Computed values

| formula | symmetry | case | theory | remark | combined contribution of all fluorine atoms to the net spin magnetisation [electrons] | combined contribution of all hafnium atoms to the net spin magnetisation [electrons] | combined contribution of all oxygen atoms to the net spin magnetisation [electrons] | combined contribution of all scandium atoms to the net spin magnetisation [electrons] | combined contribution of all zirconium atoms to the net spin magnetisation [electrons] |
|---|---|---|---|---|---|---|---|---|---|
| HfZrO4 | Pc, #7 | F-Sc pair (F_O–Sc_Hf), polar orthorhombic phase, Hf and Zr in alternate (001) planes, charge +1, spin 1/2, on the O site with 2 Hf and 1 Zr at a mean 2.11 Å, about C1 symmetry | PBEsol on HSE06 geometries | a lower, rearranged state exists | 0.00 | -0.01 | 1.04 | -0.01 | -0.03 |